First-principles data

At the transition-state theory on optB88-vdW//r2SCAN+rVV10 level, the reaction Ru(PhEt)(Et-chd) → Ru(PhEt)* + Et-chd (with further changes of bonds; Ru(PhEt)(Et-chd) = (1-ethyl-1,4-cyclohexadiene)(ethylbenzene)ruthenium) on OH-terminated α-cristobalite SiO<sub>2</sub>(101) (single silanols, 4.9 OH/nm²) (A = 1.63 nm², P = 10 Pa) (remark: not checked against measurements; other bonds change too; with estimated vibrations) shows a log10 of the rate constant of desorption of the gaseous product in s⁻¹ (250 °C) of 12.4.